First-principles data

amorphous InGaO_x (In/Ga = 1/2), Ga atom (bonded to 4 O at 1.82 to 1.84 Å), sample 8, generated by quenching, no defect introduced by LAK on r2SCAN geometries (remark: such values missed their lab check; a learned potential made the glass) => ⁷¹Ga quadrupole coupling C_Q (eQV_zz/h) -8.9 MHz
splitting of Zr(CH3O)(CH3)* into Zr(CH3O)* and CH3* on the silicon-terminated (021) face of ZrSi2 (c the shortest axis, b the longest) by harmonic transition-state theory on r2SCAN+rVV10//rev-vdW-DF2 (remark: the same calculation in rev-vdW-DF2 missed its lab check on barriers) => base-10 logarithm of the forward reaction rate constant in s⁻¹ at 200 °C 9.7, base-10 logarithm of the forward reaction rate constant in s⁻¹ at 300 °C 10.3, base-10 logarithm of the forward reaction rate constant in s⁻¹ at 400 °C 10.7, log10(k_rev/s⁻¹) at 300 °C, per site at unit coverages 3.1
V_O–2H complex near the o-HfO2(100)/a-SiO2 interface, at a depth of 0.3 Å in orthorhombic HfO2, measured from interface 1 by r²SCAN (remark: one site in one model; the same calculation in HSE06 missed its lab check) => (+2/0) charge transition level above the VBM of orthorhombic HfO2 2.97 eV
a-SnO2, one Kr atom, at one cell's bottleneck, in a ring of 5 Sn and 5 O atoms, centred 1.62 Å from the nearest atom of the undisturbed glass, closest contact Kr to O 2.47 Å, at the transition state by r2SCAN+rVV10 (remark: a learned potential made the glass; bonds of the glass change) => Kr Bader charge 0.03 e, displacement of the most displaced atom of the amorphous host 1.98 Å, glass strain energy 3.63 eV, residual E_strain (gas removed) 1.06 eV